Calculated properties

Calculations on the reaction Mo((CH3)3CN)2Cl2* → Mo(CH3C(CH2)(CH3)N)((CH3)3CN)Cl2* + H* on Mo(110) precovered with 6.8 N per nm² (surface cell area 1.75 nm²) with harmonic transition-state theory on rev-vdW-DF2 (remark: this method missed its lab check on clean surfaces' barriers; the surface itself rearranges; the layer rearranges into a higher form than its reference, and a lower one may exist; it may split as it lands) yield a log10(kf/s⁻¹) at 200 °C of 3.1, a log10(kf/s⁻¹) at 300 °C of 4.7 and a log10(kf/s⁻¹) at 400 °C of 5.9.
Calculations on the reaction cyclo[CCCH2CHCCHCHCH2]* → cyclo[CCCH2CHCCCHCH2]* + H* on Rh(211) with harmonic transition-state theory on rev-vdW-DF2 (remark: this method missed its lab check on barriers) yield a log10(kf/s⁻¹) at 200 °C of 11.0, a log10(kf/s⁻¹) at 300 °C of 11.3, a log10(kf/s⁻¹) at 400 °C of 11.6 and a 300 °C reverse rate constant per site at unit coverages, log10(k/s⁻¹) of 7.6.
With harmonic transition-state theory on optB88-vdW//rev-vdW-DF2, we obtain for the surface reaction SiF3N(CH3)2* → SiF2N(CH3)2* + F* on the Si-terminated IrSi(011) surface (axes b < a < c) (remark: the same calculation in rev-vdW-DF2 missed its lab check on barriers; the saddle is mainly another motion than the bond's breaking) a log10(kf/s⁻¹) at 200 °C of 10.1, a log10(kf/s⁻¹) at 300 °C of 10.4, a log10(kf/s⁻¹) at 400 °C of 10.7, a 300 °C reverse rate constant per site at unit coverages, log10(k/s⁻¹) of -2.7 and a log10 of the reaction probability per gas-surface collision at 300 °C of -0.1.
With harmonic transition-state theory on r2SCAN+rVV10//rev-vdW-DF2, we obtain for splitting of chemisorbed CH3 into adsorbed CH2 and a hydrogen adatom on Al-terminated RuAl(100) (remark: the same calculation in rev-vdW-DF2 missed its lab check on barriers) a log10(kf/s⁻¹) at 200 °C of -7.7, a log10(kf/s⁻¹) at 300 °C of -4.3, a log10(kf/s⁻¹) at 400 °C of -1.8 and a 300 °C reverse rate constant per site at unit coverages, log10(k/s⁻¹) of 4.8.
Calculations on the reaction SiH2F2* → SiHF2* + H* on Ni-terminated δ-Ni2Si(100) (axes b < a < c) with harmonic transition-state theory on rev-vdW-DF2 (remark: this method missed its lab check on barriers; it probably has a faster way to split) yield a log10(kf/s⁻¹) at 200 °C of 12.1, a log10(kf/s⁻¹) at 300 °C of 12.3, a log10(kf/s⁻¹) at 400 °C of 12.4, a 300 °C reverse rate constant per site at unit coverages, log10(k/s⁻¹) of 12.2 and a log10 of the reaction probability per gas-surface collision at 300 °C of 0.0.
Calculations on the reaction Ru(dmbd)(CO)3* → Ru(CH3C(CH2)C(CH2)CH2)(CO)3* + H* on Ru(10-15) (dmbd: 2,3-dimethylbutadiene) with harmonic transition-state theory on r2SCAN+rVV10//rev-vdW-DF2 (remark: the same calculation in rev-vdW-DF2 missed its lab check on barriers; it probably has a faster way to split; only an estimate, as no saddle converged) yield a log10(kf/s⁻¹) at 200 °C of 10.2, a log10(kf/s⁻¹) at 300 °C of 10.8, a log10(kf/s⁻¹) at 400 °C of 11.2, a 300 °C reverse rate constant per site at unit coverages, log10(k/s⁻¹) of -1.4 and a log10 of the reaction probability per gas-surface collision at 300 °C of 0.0.
Calculations on the reaction Ti(CH3)Cl3* + SiI3* → Ti(CH3)Cl2* + SiClI3* on the Si-terminated C54-TiSi2(111) surface with harmonic transition-state theory on rev-vdW-DF2 (remark: this method missed its lab check on barriers; close to its periodic image, so may depend on the cell's size; further bonds break past the saddle) yield a log10 of the forward reaction rate per site in s⁻¹ at unit coverages and 200 °C of 0.2, a log10 of the forward reaction rate per site in s⁻¹ at unit coverages and 300 °C of 2.4 and a log10 of the forward reaction rate per site in s⁻¹ at unit coverages and 400 °C of 4.1.
Calculations on splitting of chemisorbed SiFCH3 into adsorbed SiCH3 and a fluorine adatom on Si-terminated Mo3Si(110) with harmonic transition-state theory on RPBE//rev-vdW-DF2 yield a log10(kf/s⁻¹) at 200 °C of 7.3, a log10(kf/s⁻¹) at 300 °C of 8.2, a log10(kf/s⁻¹) at 400 °C of 8.8 and a 300 °C reverse rate constant per site at unit coverages, log10(k/s⁻¹) of 6.8.
Calculations on the reaction NiCp(NO)* + H* → Ni(NO)* + CpH* on Al/Ni-terminated NiAl(110) with harmonic transition-state theory on optB88-vdW//rev-vdW-DF2 (remark: the same calculation in rev-vdW-DF2 missed its lab check on barriers; the saddle is only one stage's, and another may be higher; DFT didn't follow the whole path) yield a log10 of the forward reaction rate per site in s⁻¹ at unit coverages and 200 °C of -6.5, a log10 of the forward reaction rate per site in s⁻¹ at unit coverages and 300 °C of -2.9, a log10 of the forward reaction rate per site in s⁻¹ at unit coverages and 400 °C of -0.3 and a 300 °C reverse rate constant per site at unit coverages, log10(k/s⁻¹) of 10.8.
With harmonic transition-state theory on optB88-vdW//rev-vdW-DF2, we obtain for CHNH* dissociation into CH* and NH* on the Al-terminated θ-CuAl2(001) surface (remark: the same calculation in rev-vdW-DF2 missed its lab check on barriers) a log10(kf/s⁻¹) at 200 °C of 3.9, a log10(kf/s⁻¹) at 300 °C of 5.5, a log10(kf/s⁻¹) at 400 °C of 6.6 and a 300 °C reverse rate constant per site at unit coverages, log10(k/s⁻¹) of -7.9.
Calculations on splitting of chemisorbed CH2NH2 into adsorbed CH2NH and a hydrogen adatom on Al-terminated Al3Ta(110) with harmonic transition-state theory on r2SCAN+rVV10//rev-vdW-DF2 (remark: the same calculation in rev-vdW-DF2 missed its lab check on barriers) yield a log10(kf/s⁻¹) at 200 °C of 2.0, a log10(kf/s⁻¹) at 300 °C of 4.0, a log10(kf/s⁻¹) at 400 °C of 5.3 and a 300 °C reverse rate constant per site at unit coverages, log10(k/s⁻¹) of 8.8.
Calculations on Al(CH3)3I(a) → Al(CH3)2I(a) + CH3(a) at the Al-terminated Al3Ti(110) surface with harmonic transition-state theory on optB88-vdW//rev-vdW-DF2 (remark: the same calculation in rev-vdW-DF2 missed its lab check on barriers; only an estimate, as no saddle converged) yield a log10(kf/s⁻¹) at 200 °C of 9.3, a log10(kf/s⁻¹) at 300 °C of 10.0 and a log10(kf/s⁻¹) at 400 °C of 10.4.
Calculations on the elementary step SiH4(ads) + Cl(ads) → SiH3(ads) + HCl(ads) on tetragonal MoSi2(112) with Si termination with harmonic transition-state theory on RPBE//rev-vdW-DF2 yield a log10 of the forward reaction rate per site in s⁻¹ at unit coverages and 200 °C of -5.3, a log10 of the forward reaction rate per site in s⁻¹ at unit coverages and 300 °C of -2.4, a log10 of the forward reaction rate per site in s⁻¹ at unit coverages and 400 °C of -0.3 and a 300 °C reverse rate constant per site at unit coverages, log10(k/s⁻¹) of 3.3.
Calculations on the reaction chd* → cyclo[CH2CHCHCHCHCH]* + H* on N/Ti-terminated TiN(100) (chd: 1,3-cyclohexadiene) with harmonic transition-state theory on optB88-vdW//rev-vdW-DF2 (remark: the same calculation in rev-vdW-DF2 missed its lab check on barriers) yield a log10(kf/s⁻¹) at 200 °C of 2.1, a log10(kf/s⁻¹) at 300 °C of 3.9, a log10(kf/s⁻¹) at 400 °C of 5.2, a 300 °C reverse rate constant per site at unit coverages, log10(k/s⁻¹) of 4.4 and a log10 of the reaction probability per gas-surface collision at 300 °C of -5.2.
With harmonic transition-state theory on RPBE//rev-vdW-DF2, we obtain for the reaction SiCl2OC(CH3)(CHC(CH3)(O))* → acac* + SiCl2* on Ni/Si-terminated NiSi(010) (axes b < a < c) (acac: acetylacetonate) (remark: the barrier may be too low, as DFT didn't follow the whole path) a log10(kf/s⁻¹) at 200 °C of 7.1, a log10(kf/s⁻¹) at 300 °C of 8.1, a log10(kf/s⁻¹) at 400 °C of 8.8 and a 300 °C reverse rate constant per site at unit coverages, log10(k/s⁻¹) of 4.5.
With harmonic transition-state theory on rev-vdW-DF2, we obtain for CH3C(CH2)OH* → CH2C(CH2)OH* + H* on Cu(111) (remark: this method missed its lab check on barriers) a log10(kf/s⁻¹) at 200 °C of 1.6, a log10(kf/s⁻¹) at 300 °C of 3.5, a log10(kf/s⁻¹) at 400 °C of 4.8, a 300 °C reverse rate constant per site at unit coverages, log10(k/s⁻¹) of 7.2 and a log10 of the reaction probability per gas-surface collision at 300 °C of -7.8.
Calculations on TiI* → Ti* + I* on Al-terminated γ-TiAl(110) with harmonic transition-state theory on r2SCAN+rVV10//rev-vdW-DF2 (remark: the same calculation in rev-vdW-DF2 missed its lab check on barriers; the energy of spin polarization is rev-vdW-DF2's; the slab's lower magnetic state isn't used) yield a log10(kf/s⁻¹) at 200 °C of 1.7, a log10(kf/s⁻¹) at 300 °C of 3.5, a log10(kf/s⁻¹) at 400 °C of 4.8 and a 300 °C reverse rate constant per site at unit coverages, log10(k/s⁻¹) of 11.7.
Calculations on the elementary step CHCHCHCHCCHC* + O* → CCHCHCHCCHC* + OH* on Ni(111) with harmonic transition-state theory on RPBE//rev-vdW-DF2 yield a log10 of the forward reaction rate per site in s⁻¹ at unit coverages and 200 °C of 1.5, a log10 of the forward reaction rate per site in s⁻¹ at unit coverages and 300 °C of 3.6, a log10 of the forward reaction rate per site in s⁻¹ at unit coverages and 400 °C of 5.0 and a 300 °C reverse rate constant per site at unit coverages, log10(k/s⁻¹) of 4.1.